Computed values

A Zn atom (bonded to 3 O; 3.25 Å from the defect) at an O vacancy holding one H (charge +1; as H on metal; the missing O was bonded to 2 In and 1 Zn; nearest metals In at 1.7 Å, In at 2.4 Å, Ga at 3.1 Å, Zn at 3.3 Å and In at 3.6 Å) in a-InGaZnO$_4$ (low density, 4.75 g/cc) was studied in DFT (r2SCAN) (remark: such values missed their lab check; a learned potential made the glass), where its zinc-67 quadrupolar coupling C_Q equals 56.7 MHz and its EFG asymmetry parameter η equals 0.34.